r2SCAN-D4//ωB97X-D3(BJ) gives the gas-phase dissociative electron attachment e⁻ + PH2(iPr) → PH2⁻ + iPr (remark: not checked against measurements) a minimum energy thermochemically required for the reaction at 0 K of 1.38 eV. r2SCAN-D4//ωB97X-D3(BJ) gives the gas-phase ion-pair formation e⁻ + WH2Cl → WH2⁺ (rearranged) + Cl⁻ + e⁻ (remark: not checked against measurements) a minimum energy thermochemically required for the reaction at 0 K of 9.36 eV.